Calculated properties

Q: What does a mean-field microkinetic model on rev-vdW-DF2 (worse than guessing on published processes) give for thermal ALD of Mo₅Si₃ on Si-terminated Mo₅Si₃(110) using Mo(N(CH₃)₂)4 followed by SiH₄ (doses: 10 Pa for 2 s then 100 Pa for 10 s, with 5 s purges) (remark: this model missed its lab check; growth from the precursor alone may be false; the model has no sink for the precursor's carbon, so any that stays limits growth; saturation is unsure, as dense layers rebuild the surface; no growth of Mo5Si3, with solid SiC favoured; that may be false, as this functional puts deposition too far uphill)?
A: The net growth per cycle (GPC) of Mo at 100 °C is 0.00 atoms/nm² and the net growth per cycle (GPC) of Si at 100 °C is 0.00 atoms/nm².